Calculated properties

eta-Ti3Cu3O was studied in PBEsol, where its density of states N(E) averaged over approximately EF ± 0.4 eV equals 0.885 states/eV per atom.
Within optB88-vdW, Rh-site Co (CoRh) in cubic Cr2Rh intermetallic (Fd-3m) (1-in-8 replacement) is found to have a density of states N(E) averaged over approximately EF ± 0.4 eV of 0.919 states/eV per atom.
Sn-site In (InSn) (4-fold site) in orthorhombic Sr2Ag4GaSn3 intermetallic (C222) (1-in-9 replacement) was studied in r2SCAN, where its density of states N(E) averaged over approximately EF ± 0.4 eV equals 0.427 states/eV per atom.
Within HSE06, a neutral Ni vacancy in SrNi2Al9 (P6/mmm) (24-atom cell) is found to have a density of states N(E) averaged over approximately EF ± 0.4 eV of 0.270 states/eV per atom.
In-site Al (AlIn) (site 1 of 3) in hexagonal Pt3In2 intermetallic (P63/mmc) (1-in-16 replacement) was studied in HSE06 (remark: doubtful), where its density of states N(E) averaged over approximately EF ± 0.4 eV equals 0.155 states/eV per atom.
Within PBEsol, Pd-site Ag (AgPd) in orthorhombic ZrRhPdAu intermetallic (Pmmm) (1-in-8 replacement) is found to have a density of states N(E) averaged over approximately EF ± 0.4 eV of 0.566 states/eV per atom.
tetragonal VRh6Ga intermetallic (P4/mmm) was studied in LDA, where its density of states N(E) averaged over approximately EF ± 0.4 eV equals 0.925 states/eV per atom.
Sc-site Ti (TiSc) in rhombohedral scandium bismuth selenide Sc2BiSe (R-3m) (1-in-14 replacement) was studied in PBEsol, where its density of states N(E) averaged over approximately EF ± 0.4 eV equals 0.512 states/eV per atom.
monoclinic zirconium vanadium tin selenide ZrV2SnSe8 (C2) was studied in r2SCAN+D3(BJ), where its density of states N(E) averaged over approximately EF ± 0.4 eV equals 0.422 states/eV per atom, its spin polarisation near the Fermi level equals 64.20 % and its maximum atom-resolved spin moment equals 1.455 μB.
Within r2SCAN, the neutral Cu vacancy (VCu) in orthorhombic ScHf2NiCu2Al3 (Amm2) (36-atom supercell) is found to have a density of states N(E) averaged over approximately EF ± 0.4 eV of 0.553 states/eV per atom.
tetragonal sodium cadmium oxide NaCd7O8 (P4/mmm) (two solute atoms far from each other) was studied in HSE06, where its density of states N(E) averaged over approximately EF ± 0.4 eV equals 0.430 states/eV per atom.
S-site P (PS) in tetragonal silver copper gallium sulfide AgCu2GaS4 (I-42m) (1-in-16 replacement) was studied in HSE06, where its density of states N(E) averaged over approximately EF ± 0.4 eV equals 0.464 states/eV per atom.